Cr segregated at the Σ7 (21$\bar{3}$0)[0001] symmetric tilt grain boundary in hcp Ru, substituting on the most compressed Ru site, one solute atom per 0.61 nm² by r²SCAN (remark: this method missed its lab check) => energy change on moving the solute from a substitutional site in bulk Ru to the segregation site -0.42 eV